Simulation summary

[DFT (r2SCAN)] (010) Cu₂CdGeSeTe₃ surface (Cm), 12.8 Å slab: CBM depth below vacuum = 4.5 eV
[r2SCAN+D4] (010) ordered Mg₀.₂Cd₀.₄Zn₀.₄S surface (Cm), 3.9 Å slab: CBM depth below vacuum = 3.4 eV
[r2SCAN+rVV10] YMoN3 (P21/m), (110) surface, 6.0 Å film: CBM depth below vacuum = 3.8 eV
[HISS+SOC] (101̄0) Cs₄BeP₂ surface (R3̄m), 8.6 Å slab: CBM depth below vacuum = 1.0 eV
[MVS] Mg2ZrO4 (C2/m), (010) surface, 8.3 Å film: CBM depth below vacuum = 2.1 eV
[DFT (r2SCAN)] KTlCl4 (I41/a), (001) surface, 15.1 Å film: CBM depth below vacuum = 5.1 eV
[DFT (PBEsol)] (110) RbAlS₂ surface (Ama2), 7.8 Å slab: CBM depth below vacuum = 2.8 eV
[DFT (PBEsol)] RbICl (P-1), (100) surface, 18.3 Å film: CBM depth below vacuum = 3.4 eV
[HISS+SOC] (112̄0) ordered Ga₀.₅Al₀.₅P surface (R3̄m), 9.6 Å slab: CBM depth below vacuum = 4.1 eV
[rVV10] SnAt₂ (P6₃mc), nanosheet, 2 ML: CBM depth below vacuum = 4.2 eV
[DFT (PBEsol)] MgSbSe2Br (C2/m), (100) surface, 13.0 Å film: CBM depth below vacuum = 4.5 eV
[hybrid DFT (HSE06)] RhPCl₂, silicon at the phosphorus position (Si_P) in a sheet, substitution level 1/9 (remark: doubtful: the cell's symmetry or starting geometry may have kept it from a lower structure): CBM depth below vacuum = 6.6 eV
[DFT (r2SCAN)] orthorhombic SrSnO3 (Pnma), (001) surface, 5.7 Å film: CBM depth below vacuum = 2.7 eV
[HISS] (010) CdHg₄ZnS₆ surface (Cm), 6.1 Å slab: CBM depth below vacuum = 4.1 eV
[DFT (PBEsol)] Mn2CuAs2O8 (P-1), (001) surface, 6.2 Å film: CBM depth below vacuum = 5.7 eV
[AM05] (001) PbO₂ surface (Pnma), 11.3 Å slab: CBM depth below vacuum = 7.2 eV
[DFT (PBEsol)] CsAuF6 (R-3), (11-20) surface, 11.9 Å film: CBM depth below vacuum = 6.4 eV
[vdW-DF2] SrGe2I6 (C2/m), sheet, 2 layers: CBM depth below vacuum = 4.1 eV
[DFT (r2SCAN)] (100) Mg₂AgGaS₄ surface (I4̄2m), 8.5 Å slab: CBM depth below vacuum = 4.5 eV
[HSE12s] (010) Na₂Cu₂ZrS₄ surface (C2/m), 7.4 Å slab: CBM depth below vacuum = 3.2 eV
[HSE06+D3] CdAt2 (P-3m1), sheet, 2 layers: CBM depth below vacuum = 3.8 eV
[DFT (PBEsol)] WTe₂, selenium at the tellurium position (Se_Te) in a sheet, 4.17% Se doping: CBM depth below vacuum = 3.6 eV
[hybrid DFT (HSE06)] (001) LaAuS₂ surface (Pmma), 5.8 Å slab: CBM depth below vacuum = 3.0 eV
[DFT-LDA] Sr2PtNiO6 (R-3), (11-20) surface, 5.6 Å film: CBM depth below vacuum = 4.9 eV
[r2SCAN+D3(BJ)-ATM] (112̄0) Sc₆TeO₁₂ surface (R3̄), 9.2 Å slab: CBM depth below vacuum = 1.7 eV
[hybrid DFT (HSE06)] ZnMoF6, sheet: CBM depth below vacuum = 5.5 eV
[TASK] (110) Ge₂Si surface (Cmc2₁), 11.8 Å layer with hydrogen surface passivation: CBM depth below vacuum = 2.9 eV
[DFT (PBEsol)] (112̄0) SrTa₂O₆ surface (P3̄1m), 7.9 Å slab: CBM depth below vacuum = 3.3 eV
[DFT (r2SCAN)] (112̄0) NaIrS₂ surface (P3̄m1), 9.1 Å slab: CBM depth below vacuum = 4.2 eV
[DFT-LDA] (112̄0) ordered In₀.₅Ga₀.₅P surface (R3̄m), 9.9 Å slab: CBM depth below vacuum = 4.4 eV
[hybrid DFT (HSE06)] (100) Al₃B₂As₅ surface (Imm2), 5.6 Å slab: CBM depth below vacuum = 5.1 eV
[DFT (r2SCAN)] (112̄0) GaBN₂ surface (P3m1), 7.2 Å slab: CBM depth below vacuum = 3.0 eV